According to r2SCAN meta-GGA, rhombohedral Al4 Au1 Gd1 Ge2 in #166 has an interband part of Im ε(ω) at a photon energy of 3 eV of 18 and an interband part of Im ε(ω) at a photon energy of 5 eV of 11.
At the r2SCAN meta-GGA level, SrMg3Pd in P21/m shows an interband part of Im ε(ω) at a photon energy of 0.5 eV of 110, an interband part of Im ε(ω) at a photon energy of 0.75 eV of 60, an interband part of Im ε(ω) at a photon energy of 1 eV of 42, an interband part of Im ε(ω) at a photon energy of 1.25 eV of 25, an interband part of Im ε(ω) at a photon energy of 1.5 eV of 17 and an interband part of Im ε(ω) at a photon energy of 2 eV of 8.1.
According to r2SCAN meta-GGA, Hf2ZrGe in Cmcm has an interband part of Im ε(ω) at a photon energy of 3 eV of 13 and an interband part of Im ε(ω) at a photon energy of 5 eV of 9.1.
According to r2SCAN meta-GGA, orthorhombic Cu10 Mg1 Sc1 in #47 has an interband part of Im ε(ω) at a photon energy of 0.5 eV of 108, an interband part of Im ε(ω) at a photon energy of 0.75 eV of 58, an interband part of Im ε(ω) at a photon energy of 1 eV of 37, an interband part of Im ε(ω) at a photon energy of 1.25 eV of 20, an interband part of Im ε(ω) at a photon energy of 1.5 eV of 12 and an interband part of Im ε(ω) at a photon energy of 2 eV of 13.
At the r2SCAN meta-GGA level, monoclinic O2 S2 Sc3 in #12 shows an interband part of Im ε(ω) at a photon energy of 0.5 eV of 13, an interband part of Im ε(ω) at a photon energy of 0.75 eV of 6.3, an interband part of Im ε(ω) at a photon energy of 1 eV of 6.2, an interband part of Im ε(ω) at a photon energy of 1.25 eV of 3.8, an interband part of Im ε(ω) at a photon energy of 1.5 eV of 3.1 and an interband part of Im ε(ω) at a photon energy of 2 eV of 1.8.
At the r2SCAN meta-GGA level, KBa2Bi2O7 in I4mm shows an interband part of Im ε(ω) at a photon energy of 0.5 eV of 0.00, an interband part of Im ε(ω) at a photon energy of 0.75 eV of 0.00, an interband part of Im ε(ω) at a photon energy of 1 eV of 1.4, an interband part of Im ε(ω) at a photon energy of 1.25 eV of 5.2, an interband part of Im ε(ω) at a photon energy of 1.5 eV of 5.0 and an interband part of Im ε(ω) at a photon energy of 2 eV of 0.11.
At the r2SCAN meta-GGA level, tetragonal Au1 Cu2 In1 S4 in #121 shows an interband part of Im ε(ω) at a photon energy of 0.5 eV of 39, an interband part of Im ε(ω) at a photon energy of 0.75 eV of 20, an interband part of Im ε(ω) at a photon energy of 1 eV of 8.1, an interband part of Im ε(ω) at a photon energy of 1.25 eV of 3.2, an interband part of Im ε(ω) at a photon energy of 1.5 eV of 1.3 and an interband part of Im ε(ω) at a photon energy of 2 eV of 0.54.
At the r2SCAN meta-GGA level, tetragonal Al5 V4 in #139 shows an interband part of Im ε(ω) at a photon energy of 3 eV of 21 and an interband part of Im ε(ω) at a photon energy of 5 eV of 11.
According to r2SCAN+rVV10, tetragonal Ag2 In1 Sn1 Te4 in #121 has an interband part of Im ε(ω) at a photon energy of 0.5 eV of 0.00, an interband part of Im ε(ω) at a photon energy of 0.75 eV of 0.23, an interband part of Im ε(ω) at a photon energy of 1 eV of 12, an interband part of Im ε(ω) at a photon energy of 1.25 eV of 6.3, an interband part of Im ε(ω) at a photon energy of 1.5 eV of 4.5 and an interband part of Im ε(ω) at a photon energy of 2 eV of 3.6.
According to r2SCAN meta-GGA, TaIrGa in P-6m2 has an interband part of Im ε(ω) at a photon energy of 3 eV of 22 and an interband part of Im ε(ω) at a photon energy of 5 eV of 13.
At the r2SCAN meta-GGA level, tetragonal Ag1 Ca2 Pd3 Sb4 in #115 shows an interband part of Im ε(ω) at a photon energy of 3 eV of 10 and an interband part of Im ε(ω) at a photon energy of 5 eV of 7.6.
According to r2SCAN meta-GGA, orthorhombic La3 Sn2 Zn3 in #63 has an interband part of Im ε(ω) at a photon energy of 3 eV of 11 and an interband part of Im ε(ω) at a photon energy of 5 eV of 8.0.